Calculated properties

Formula, System, Theory, Remark, "Homogeneous-switching coercive field from the path's steepest slope, forward [MV/cm]", "Homogeneous-switching coercive field from the path's steepest slope, backward [MV/cm]"
Sc-doped polar orthorhombic HfO₂ (Pca2₁) with Sc on 6.25% of cation sites and charge-compensating vacancies on 1.56% of O sites, "Hf₃₀Sc₂O₆₃ SQS (one configuration), (001) film strained biaxially by -2%, collective polarization reversal, o-t-o path", DFT-r2SCAN, the same calculation in r2SCAN+rVV10 missed its lab check; real films switch at far lower fields, 16.3, 15.5
wurtzite AlN with Ca on 16.7% of the cation sites and Ti on 16.7% of the cation sites, "(0001) film at 0% biaxial strain, one quasi-random Al32Ca8Ti8N48 cell, uniform polarization reversal through the layered hexagonal structure", DFT (LDA), the same calculation in r2SCAN+rVV10 missed its lab check; real films switch at far lower fields, 28.3, 26.6
Zn-doped polar orthorhombic Hf₀.₅Zr₀.₅O₂ (Pca2₁) with Zn on 3.12% of cation sites and charge-compensating vacancies on 1.56% of O sites, "(111) thin film, in-plane biaxial strain 0%, one Zr₁₆Hf₁₅ZnO₆₃ quasirandom supercell, homogeneous ferroelectric switching along the Pbcm path in which O²⁻ penetrates the cation planes", r²SCAN+rVV10, this method missed its lab check; real films switch at far lower fields, 15.6, 15.3
"zinc- and zirconium-codoped wurtzite AlN, with 8.33% and 8.33% of cation sites occupied, respectively", "(0001) epitaxial film, biaxial strain of +3%, alloy modelled by one Al₄₀Zn₄Zr₄N₄₈ SQS, spatially uniform P reversal passing through hexagonal BN-like layers", r²SCAN+rVV10, this method missed its lab check; real films switch at far lower fields, 18.4, 18.9